PW91 predicts that Mg2SnGeO4 [Pm] (remark: doubtful: it includes the strain energy of another functional's geometry) has a ΔH_mix relative to MgSnO2 (P21/m) and MgGeO2 (P21/m) of 13.35 meV/atom.